crystal; symmetry; theory; theoretical band gap with SOC [eV]
tetragonal HgZnSn2Sb4; I-4, tetragonal; HSE06; 0.00
Hf6PdSb2; P-62m; r2SCAN; 0.00
monoclinic Y6SnP3S2; C2/m, monoclinic; r2SCAN; 0.00
Ba12Pd6Au; Im-3; r2SCAN; 0.00
rhombohedral La4PtAg2In; R-3m, rhombohedral; r2SCAN; 0.00
tetragonal BaPtZn2Sn; I4mm, tetragonal; r2SCAN; 0.00
RbHgFe2Br8; P-1; HSE06; 1.91
orthorhombic La5IrGa2; Pbam, orthorhombic; r2SCAN; 0.00